Q: What does HSE06 hybrid DFT give for the (0001) surface of BaMo3Te3 [P63/m] (4.6 Å film)?
A: The VBM depth below vacuum is 5.0 eV.

Q: What does r2SCAN+D4 give for tetragonal AuAl(001) surface [P4/nmm] (15.8 Å thick)?
A: The specific surface energy is 1.2 J/m².